DFT results

| Compound | System | Theory | Remark | Bond dissociation energy (BDE) at 0 K [eV] |
|---|---|---|---|---|
| gas-phase dissociation Ta(NtBu)Br → TaBr + NtBu | - | B2GP-PLYP-D3(BJ)//ωB97X-D3(BJ) | not checked against measurements; includes a large, rough spin-orbit shift; a ground state's spin is unsure; spin-contaminated | 6.37 |
| gas-phase dissociation MoCpCl(CO)2 → MoCp(CO)2 + Cl | - | PBE0-D3(BJ)//ωB97X-D3(BJ) | not checked against measurements; a ground state's spin is unsure | 3.90 |
| the gas-phase dissociation Ge(NH2)4 → Ge(NH2)3 + NH2 | - | CCSD(T)//ωB97X-D3(BJ) | not checked against measurements | 3.86 |
| gas-phase dissociation ZnPh2 → ZnPh + Ph | - | ωB97M-V//ωB97X-D3(BJ) | not checked against measurements | 3.58 |
| the gas-phase dissociation MgH(OMe) → MgH + OCH3 | - | r²SCAN-D4//ωB97X-D3(BJ) | not checked against measurements | 3.87 |
| reaction ClF₄(g) → ClF₃(g) + F(g) | - | ωB97M-V//ωB97X-D3(BJ) | not checked against measurements | 0.52 |
| reaction RhCl₄(g) → RhCl₃(g) + Cl(g) | - | ωB97M-V//ωB97X-D3(BJ) | not checked against measurements; a ground state's spin is unsure | 1.76 |
| reaction SFBr(g) → SBr(g) + F(g) | - | ωB97M-V//ωB97X-D3(BJ) | not checked against measurements | 3.50 |
| gas-phase dissociation BMe(NH2) → B(NH2) + CH3 | - | ωB97M-V//ωB97X-D3(BJ) | not checked against measurements | 2.84 |
| Sb(OH)₃(g) dissociating to Sb(OH)₂(g) and OH(g) | - | ωB97M-V//ωB97X-D3(BJ) | not checked against measurements | 3.81 |
| the gas-phase dissociation NsBu2 → CH3CH2CHNCH(CH3)CH2CH3 + CH3 | parent molecule: di-sec-butylaminyl radical | r²SCAN-D4//ωB97X-D3(BJ) | not checked against measurements | 0.81 |
| gas-phase dissociation InMe2Cl → InMe2 + Cl | - | B2GP-PLYP-D3(BJ)//ωB97X-D3(BJ) | not checked against measurements | 4.30 |
| gas-phase dissociation ZrCl3(dmp) → ZrCl3 + dmp | dmp: 3-dimethylaminopropyl | B2GP-PLYP-D3(BJ)//ωB97X-D3(BJ) | not checked against measurements | 3.90 |
| the gas-phase dissociation VCl3(SH) → VCl3 + SH | - | r²SCAN-D4//ωB97X-D3(BJ) | not checked against measurements | 2.63 |
| gas-phase dissociation Rh(acac)(CO) → Rh(acac) + CO | acac: acetylacetonato | B2GP-PLYP-D3(BJ)//ωB97X-D3(BJ) | not checked against measurements; a ground state's spin is unsure | 2.52 |
| reaction SFCl(g) → SF(g) + Cl(g) | - | B2GP-PLYP-D3(BJ)//ωB97X-D3(BJ) | not checked against measurements | 2.67 |
| gas-phase dissociation Ru(EtCp)Et(CO) → Ru(EtCp)Et + CO | - | B2GP-PLYP-D3(BJ)//ωB97X-D3(BJ) | not checked against measurements | 2.45 |
| the gas-phase dissociation SiEt(OMe) → SiEt + OCH3 | - | r²SCAN-D4//ωB97X-D3(BJ) | not checked against measurements | 4.44 |
| the gas-phase dissociation IrFCl → IrF + Cl | - | r²SCAN-D4//ωB97X-D3(BJ) | not checked against measurements; includes a large, rough spin-orbit shift | 4.27 |
| gas-phase dissociation Ir(MeCp)2 → Ir(MeCp) + MeCp | - | PBE0-D3(BJ)//ωB97X-D3(BJ) | not checked against measurements | 4.60 |
| Ta(SiCl₃)Cl₄(g) dissociating to TaCl₄(g) and SiCl₃(g) | - | r²SCAN-D4//ωB97X-D3(BJ) | not checked against measurements | 1.86 |
| gas-phase dissociation ZnEtCl → ZnCl + C2H5 | - | r²SCAN-D4//ωB97X-D3(BJ) | not checked against measurements | 2.73 |
| gas-phase dissociation Ga(O)Me → GaO + CH3 | - | CCSD(T)//ωB97X-D3(BJ) | not checked against measurements | 2.97 |
| the gas-phase dissociation Ni(OH)(Me-amd) → Ni(OH) + Me-amd | Me-amd: N,N'-dimethylacetamidinato | B2GP-PLYP-D3(BJ)//ωB97X-D3(BJ) | not checked against measurements; spin-contaminated; an electronic state is unsure | 4.20 |
| the gas-phase dissociation IrMeF2 → IrF2 + CH3 | - | PBE0-D3(BJ)//ωB97X-D3(BJ) | not checked against measurements | 2.51 |
| reaction CFClI(g) → CFI(g) + Cl(g) | - | B2GP-PLYP-D3(BJ)//ωB97X-D3(BJ) | not checked against measurements | 2.75 |
| gas-phase dissociation SiMe3(NC4H8) → SiMe2(NC4H8) + CH3 | ligand: pyrrolidino | r²SCAN-D4//ωB97X-D3(BJ) | not checked against measurements | 3.53 |
| gas-phase dissociation nBuNH2 → nBu + NH2 | parent molecule: butylamine | CCSD(T)//ωB97X-D3(BJ) | not checked against measurements | 3.59 |
| the gas-phase dissociation SnCl4(PMe3) → SnCl4 + PMe3 | - | ωB97M-V//ωB97X-D3(BJ) | not checked against measurements | 0.86 |
| gas-phase dissociation GeCl2(OiPr) → GeCl2 + OiPr | - | PBE0-D3(BJ)//ωB97X-D3(BJ) | not checked against measurements | 1.73 |
| gas-phase dissociation B(SiMe3)Cl2 → B(SiMe3)Cl + Cl | - | r²SCAN-D4//ωB97X-D3(BJ) | not checked against measurements | 4.99 |
| reaction ZrF₃(NH₂)(g) → ZrF₂(NH₂)(g) + F(g) | - | CCSD(T)//ωB97X-D3(BJ) | not checked against measurements | 6.69 |